DFT results

formula; theory; remark; log10 of the doping limit in cm⁻³
MoS2 with 30% WS2, doped with 10^20.7 cm⁻³ Ta, grown at 1100 °C with anion share 1 and 10^−4 bar of hydrogen, annealed at 675 °C; our DFT code (r²SCAN); "hydrogen from H2 or its compound with the anion, whichever gives it the lower chemical potential; in holes, at the solubility limit"; 20.63
ZnTe, doped with 10^18.1 cm⁻³ As, grown at 1000 °C with anion share 0.23 and 10^−1 bar of hydrogen, annealed at 500 °C; VASP (PBEsol with hybrid band edges); in holes, at the solubility limit; 19.52
Ga-doped Ge (10^19.84 cm⁻³) grown at 880 °C; VASP (PBEsol with hybrid band edges); in holes, at the solubility limit; 20.65
BAs, doped with 10^19.73 cm⁻³ Be, grown at 800 °C with anion share 1; HSE (25% exact exchange, 33% in cubic BN) defect energies in mass action; in holes, at the solubility limit; 18.67
GaAs with Be impurities at 10^20.35 cm⁻³, grown at 600 °C under conditions corresponding to 0.5 on a scale from anion-poor (0) to anion-rich (1); VASP (PBEsol with hybrid band edges); in holes, at the solubility limit; 19.54
GaP with 28% GaAs, doped with 10^17.18 cm⁻³ Be, grown at 900 °C with anion share 0; our DFT code (r²SCAN); in holes, at the solubility limit; 19.55
GaSb, doped with 10^19.8 cm⁻³ Zn, grown at 695 °C with anion share 0.9; VASP (PBEsol with hybrid band edges); in holes, at the solubility limit; 20.46
WS2 with Nb impurities at 10^20.6 cm⁻³, grown at 1100 °C under conditions corresponding to 1 on a scale from anion-poor (0) to anion-rich (1); HSE06 defect energies with mass action; in holes, at the solubility limit; 20.50
Si, doped with 10^19.71 cm⁻³ Ga, grown at 1200 °C; HSE (25% exact exchange in Si, 33% in Ge) defect energies with mass action; in holes, at the solubility limit; 20.06
ZnTe grown in a hydrogen ambient (10^0 bar, 750 °C, anion share 0.15) with P at a doping level of 10^16.8 cm⁻³ and given a post-growth anneal at 400 °C; VASP (PBEsol with hybrid band edges); in holes, at the solubility limit; 18.85